Simulation summary

| formula | functional | remark | work of separation to the crystal's plain, relaxed faces [J/m²] |
|---|---|---|---|
| Σ = 9 [1-10] tilt grain boundary in bcc Ta with asymmetric (552)/(-1-12) interface planes | r2SCAN meta-GGA | not checked against measurements; may depend on the cell's size | 4.39 |